1. Cl1 F2 Li1 (space group #194): PET-MAD-S 1.6 (machine-learned potential) (remark: without LO-TO splitting) highest zone-center phonon frequency 563 cm-1
2. Ba4P2IBr (space group P2/m): PET-OMat-S (machine-learned potential) (remark: without LO-TO splitting) highest zone-center phonon frequency 221 cm-1
3. chalcopyrite silver indium disulfide, uniaxial strain ε = +2% along [100]: HISS (remark: without LO-TO splitting) highest zone-center phonon frequency 348 cm-1
4. C1 Ge1 Sn2 (space group #186): PET-OMat-S (machine-learned potential) (remark: without LO-TO splitting) highest zone-center phonon frequency 481 cm-1
5. Mg2 Se1 Te2 Zn1 (space group #119): PBEsol (remark: without LO-TO splitting) highest zone-center phonon frequency 295 cm-1
6. Cu1 Ga1 Mg2 Se4 (space group #121), uniaxial strain ε = +1.6% along [110]: r²SCAN (remark: without LO-TO splitting) highest zone-center phonon frequency 300 cm-1
7. Hf2 Rh1 Zn1 (space group #123): PBEsol (remark: without LO-TO splitting) highest zone-center phonon frequency 166 cm-1
8. TaTi3CN3 (space group P4mm): PBEsol (remark: without LO-TO splitting) highest zone-center phonon frequency 685 cm-1
9. Pd2 Ti1 (space group #139), uniaxial strain ε = +1% along [100]: vdW-DF2 (remark: without LO-TO splitting) highest zone-center phonon frequency 189 cm-1
10. HgSiF6 (mercuric silicofluoride) (space group #148): PET-MAD-S 1.6 (machine-learned potential) (remark: without LO-TO splitting) highest zone-center phonon frequency 684 cm-1
11. Ag1 Al1 Ga4 Se8 (space group #111): HSE06 (remark: without LO-TO splitting) highest zone-center phonon frequency 367 cm-1
12. Al4 Cu1 Ir3 (space group #123), at the lattice parameters of Co3CuAl4: SevenNet-0 (machine-learned potential) (remark: without LO-TO splitting) highest zone-center phonon frequency 441 cm-1